* ScIrGa in P-62m: r²SCAN mean net atomic charge of Sc from Bader analysis 1.63 e, mean net atomic charge of Ir from Bader analysis -1.84 e, mean net atomic charge of Ga from Bader analysis 0.21 e
* FrCeS2 in R-3m, rhombohedral: r²SCAN+rVV10 mean net atomic charge of Fr from Bader analysis 0.79 e, mean net atomic charge of Ce from Bader analysis 1.89 e, mean net atomic charge of S from Bader analysis -1.34 e
* NiCu in Pmmn, orthorhombic: r²SCAN mean net atomic charge of Ni from Bader analysis -0.02 e, mean net atomic charge of Cu from Bader analysis 0.02 e
* Ni5GeAs2 in Immm, orthorhombic: r²SCAN mean net atomic charge of Ni from Bader analysis 0.03 e, mean net atomic charge of Ge from Bader analysis 0.11 e, mean net atomic charge of As from Bader analysis -0.13 e
* Sr5(AsO4)3Cl apatite: r²SCAN mean net atomic charge of Sr from Bader analysis 1.67 e, mean net atomic charge of As from Bader analysis 2.79 e, mean net atomic charge of O from Bader analysis -1.32 e, mean net atomic charge of Cl from Bader analysis -0.84 e
* KBa2Bi2O7 in I4mm, tetragonal: r²SCAN mean net atomic charge of K from Bader analysis 0.84 e, mean net atomic charge of Ba from Bader analysis 1.60 e, mean net atomic charge of Bi from Bader analysis 2.38 e, mean net atomic charge of O from Bader analysis -1.26 e
* BiV3O9 in C2221, orthorhombic: r²SCAN mean net atomic charge of Bi from Bader analysis 2.18 e, mean net atomic charge of V from Bader analysis 2.28 e, mean net atomic charge of O from Bader analysis -1.00 e
* Cs2SrP2O7 in C2/c, monoclinic: r²SCAN mean net atomic charge of Cs from Bader analysis 0.88 e, mean net atomic charge of Sr from Bader analysis 1.71 e, mean net atomic charge of P from Bader analysis 3.85 e, mean net atomic charge of O from Bader analysis -1.60 e
* Sc6RhZn5 in Cmmm, orthorhombic: r²SCAN mean net atomic charge of Sc from Bader analysis 1.47 e, mean net atomic charge of Rh from Bader analysis -2.19 e, mean net atomic charge of Zn from Bader analysis -1.33 e
* Ag2PF6 in C2/c, monoclinic: r²SCAN mean net atomic charge of Ag from Bader analysis 0.43 e, mean net atomic charge of P from Bader analysis 4.00 e, mean net atomic charge of F from Bader analysis -0.81 e
* In2Se5 in C2/c: r²SCAN+rVV10 mean net atomic charge of In from Bader analysis 1.12 e, mean net atomic charge of Se from Bader analysis -0.45 e
* MnFe2Cl6 in Ibam, orthorhombic: r²SCAN+U+rVV10 mean net atomic charge of Mn from Bader analysis 1.44 e, mean net atomic charge of Fe from Bader analysis 1.35 e, mean net atomic charge of Cl from Bader analysis -0.69 e